Formula	Theory	Shortest bond from adsorbate Al to surface Co [Å]	Shortest bond from adsorbate Al to surface Al [Å]	Shortest bond from adsorbate H to surface Co [Å]	Al-Cl bond length within the adsorbate [Å]	Al-H bond length within the adsorbate [Å]
AlHCl adsorbed on CoAl(110) exposing both Al and Co atoms	rev-vdW-DF2	2.31	2.78	1.53	2.10	2.00